{"formula": "CoPtFe6", "sg": "#187", "xc": "DFT-r2SCAN", "remark": "not the ground state", "density [g/cm³]": 9.734, "mean distance to the nearest neighbour [Å]": 2.537, "lattice constant a [Å]": 5.122, "lattice constant c [Å]": 4.424, "mean distance from the Fe site to its 12 nearest neighbours [Å]": 2.612}
{"formula": "MgInSnBi", "sg": "P4mm", "xc": "TM", "formation energy [eV/atom]": -0.09}